Computed values

We ran r2SCAN on r2SCAN+rVV10 geometries on the adsorbed product of the step O-MoO2Cl* + H2O → O-MoO2(OH)* + HCl (earlier: MoO2Cl2 binds at O-H and loses Cl as HCl) on am-InGaZnO4 with a surface OH concentration of 6.9 per nm² (coverage 0.86 per nm²) (remark: one small patch, and a learned potential made the glass; the surface is metastable, as it has a lower form; the product may have lower forms) and found that its shift of the vacuum level by the adsorbate (relative to the adsorbate-free surface) is 0.10 eV.